DFT results

| Compound | Space group | Case | Method | Surface energy γ [J m-2] |
|---|---|---|---|---|
| SrNiH6 | R-3m | (11-20) surface, 11.6 Å film | MACE-MPA-0+D3(BJ) (machine-learned potential) | 0.9 |